compound	system	theory	remark	result
slab model of the monoclinic HfO$_2$ ($\bar{1}$01) surface (P21/c, free-standing, 8 cation layers)	each surface carrying 1 added NH$_3$ per 35 Å²	r2SCAN+rVV10	not checked against measurements; sensitive to the arrangement of H	magnitude of the vacuum-level offset between the two faces 0.79 eV; ionisation potential shift relative to the clean slab (measured from the bulk valence band maximum, averaged over the two faces) -1.04 eV
β-Ga$_2$O$_3$($\bar{2}$01) slab in vacuum (6 cation layers, bulk space group C2/m)	2×1 slab with HCl adsorbed on both sides, 2 per 45 Å² on each, indexed to a 12.2 × 3.0 × 5.8 Å cell	r2SCAN+rVV10	not checked against measurements; sensitive to the arrangement of H	magnitude of the vacuum-level offset between the two faces 0.00 eV; ionisation potential shift relative to the clean slab (measured from the bulk valence band maximum, averaged over the two faces) 0.36 eV
6-cation-layer free-standing (10$\bar{1}$0) slab of hexagonal wurtzite GaN (P63mc)	2×1 lateral supercell (A = 33 Å²), top and bottom surfaces each carrying 2 HF	r2SCAN on r2SCAN+rVV10 geometries	not checked against measurements; sensitive to the arrangement of H	magnitude of the vacuum-level offset between the two faces 0.01 eV
10-cation-layer free-standing (11$\bar{2}$0) slab of hexagonal wurtzite ZnO (P63mc)	each surface carrying 4 added H$_2$O per 29 Å²	PBEsol on r2SCAN+rVV10 geometries	not checked against measurements; some molecules are loosely bound and turn easily; sensitive to the arrangement of H	magnitude of the vacuum-level offset between the two faces 0.00 eV
a free-standing (001) film of 6 cation layers cut from monoclinic (P21/c) Hf0.5Zr0.5O2	Hf and Zr in alternate planes, with 3 H2O taken up on each face per 27 Å² cell	r2SCAN on r2SCAN+rVV10 geometries	not checked against measurements; some molecules are loosely bound and turn easily; sensitive to the arrangement of H	magnitude of the vacuum-level offset between the two faces 0.25 eV
a free-standing (001) film of 6 cation layers cut from anatase (I41/amd) TiO2	2×2 cell, with 1 H2O taken up on each face per 57 Å² cell	r2SCAN on r2SCAN+rVV10 geometries	not checked against measurements; sensitive to the arrangement of H	magnitude of the vacuum-level offset between the two faces 0.00 eV
vacuum-separated ZrO$_2$ (112) slab containing 8 cation planes and constructed from the tetragonal structure (space group P42/nmc)	Miller indices referred to a 3.6 × 3.6 × 5.2 Å cell, 1 H$_2$O adsorbed per 37 Å² surface cell on each side	LDA on r2SCAN+rVV10 geometries	not checked against measurements; it may have no barrier to the lower form; sensitive to the arrangement of H; only metastable	magnitude of the vacuum-level offset between the two faces 0.01 eV
free-standing rock-salt (Fm-3m) MgO(110) slab with 10 cation layers	2×2 lateral supercell (A = 50 Å²), top and bottom surfaces each carrying 5 HF	PBEsol on r2SCAN+rVV10 geometries	not checked against measurements; some molecules are loosely bound and turn easily; sensitive to the arrangement of H	magnitude of the vacuum-level offset between the two faces 0.02 eV
free-standing α-Al$_2$O$_3$ in the corundum structure (R$\bar{3}$c, (01$\bar{1}$2) slab, thickness = 8 cation layers)	reference cell for hkl: 4.8 × 4.8 × 13.0 Å, O → NH substitutions per face: 1 per 24 Å²	LDA on r2SCAN+rVV10 geometries	not checked against measurements; sensitive to the arrangement of H	magnitude of the vacuum-level offset between the two faces 0.00 eV
a free-standing (100) film of 6 cation layers cut from rutile (P42/mnm) SnO2	2×1 cell, with 2 × (O replaced by NH) on each face per 30 Å² cell	r2SCAN on r2SCAN+rVV10 geometries	not checked against measurements; sensitive to the arrangement of H	magnitude of the vacuum-level offset between the two faces 1.05 eV